Simulation summary

| Crystal | Symmetry | Case | Theory | Remark | Result |
|---|---|---|---|---|---|
| delafossite PdCoO$_{2}$ | R-3m, rhombohedral | zirconium atom occupying a palladium lattice site, 1 out of 7 | r²SCAN | - | density of states within about 0.4 eV of the Fermi energy 0.212 states/eV per atom |
| gold aluminum sulfide (AuAlS$_{2}$) | P4$_{2}$/m, tetragonal | (101) slab, film 12.5 angstroms in thickness | HSE06 | - | computed band gap 3.81 eV |
| GeS$_{2}$O$_{8}$ | C2/m, monoclinic | neutral lithium in an interstitial position, 33-atom host supercell | r2SCAN+D3(BJ) | - | net magnetic moment of the simulation cell (spin only) 1 Bohr magnetons; maximum local spin moment 0.311 Bohr magnetons |
| Rb$_{2}$LiAsO$_{4}$ | P2$_{1}$, monoclinic | barium atom occupying a rubidium lattice site (7-fold site), 1 out of 8 | HSE06 | - | lattice parameter a 5.823 angstrom; cell parameter along the b axis 7.806 angstrom; c-axis length 6.570 angstrom; mean distance between the dopant and its 7 nearest neighbours 2.844 angstrom; change in average atomic volume -1.244 % |
| ordered In$_{0.2}$Ga$_{0.6}$Al$_{0.2}$Sb | Cm, monoclinic | (010) slab, film 8.8 angstroms in thickness | r2SCAN+D3(BJ) | - | ionization potential (IP) 4.84 eV |
| rubidium lead tin fluoride (Rb$_{2}$PbSnF$_{6}$) | R3, rhombohedral | chlorine atom occupying a fluorine lattice site (next to 1 Sn), 1 out of 24 | GGA-PBEsol | - | substitutional energy 1.75 eV |
| Cu2Ti3O8 | C2/m | neutral Li interstitial, 26-atom cell | GAM | not the ground state | net magnetic moment of the simulation cell (spin only) 3 Bohr magnetons; maximum local spin moment 0.439 Bohr magnetons |
| chalcopyrite ZnSnSb$_{2}$ | - | silicon atom occupying a tin lattice site, 1 out of 8 | r²SCAN | doubtful: the k-mesh, or the interpolation on it, may be too coarse | lattice parameter a 6.330 angstrom; c-axis length 12.41 angstrom |
| nickel zinc nitride (Ni$_{6}$Zn$_{2}$N) | - | (111) slab, ~12 Å thick, indexed on the ordered crystal's axes, outermost Ni replaced by Cu | HSE06 | - | vacuum work function 4.81 eV |
| niobium nickel silicide (NbNiSi$_{2}$) | P4/nmm, tetragonal | neutral silicon vacancy (4-fold site), 32-site supercell, all Δμ = 0 relative to the elemental phases | r²SCAN | doubtful | E$_{f}$ 3.16 eV |
| RbLiZnO2 | C2/m | Mg substituting for Zn, 1 in 6 | PET-OMat-S (machine-learned potential) | - | substitutional energy -2.03 eV |
| CdHgS2 | Pmc21 | (010) surface, 14.3 Å film | r2SCAN+rVV10 | - | E$_{vac}$ − E$_{CBM}$ 5.00 eV |